{"compound": "Ca₂LaAgS₄", "space_group": "P2/m, no. 10", "method": "DFT-HSE06", "calculated electronic band gap [eV]": 2.1}
{"compound": "K₂Na₃OsO₆", "space_group": "C2/m, no. 12", "method": "DFT-HSE06", "calculated electronic band gap [eV]": 1.5}
{"compound": "LaCoGeSi₂", "space_group": "I4mm, no. 107", "method": "DFT-HSE06", "calculated electronic band gap [eV]": 0.0}
{"compound": "Ba₄PSe₂Br", "space_group": "P2/m, no. 10", "method": "DFT-HSE06", "calculated electronic band gap [eV]": 1.2}
{"compound": "C6H11BrN2O", "space_group": "P-1", "method": "DFT-HSE06", "calculated electronic band gap [eV]": 3.9}
{"compound": "ScAs3O9", "space_group": "Cc", "method": "DFT-HSE06", "calculated electronic band gap [eV]": 5.4}
{"compound": "Mg₂CdO₃", "space_group": "P3̄m1, no. 164", "method": "DFT-HSE06", "calculated electronic band gap [eV]": 3.6}
{"compound": "Cs₂LiAgF₄", "space_group": "I4̄, no. 82", "method": "DFT-HSE06", "calculated electronic band gap [eV]": 4.7}
{"compound": "C₁₁H₁₀MoNO₄Pt", "space_group": "P1̄, no. 2", "method": "DFT-HSE06", "calculated electronic band gap [eV]": 2.4}
{"compound": "Y₃SbSe₂", "space_group": "P3̄m1, no. 164", "method": "DFT-HSE06", "calculated electronic band gap [eV]": 0.0}
{"compound": "Sr₅CaTe₆", "space_group": "C2/m, no. 12", "method": "DFT-HSE06", "calculated electronic band gap [eV]": 2.4}
{"compound": "YIn₂AlSe₆", "space_group": "C2/c, no. 15", "method": "DFT-HSE06", "calculated electronic band gap [eV]": 2.1}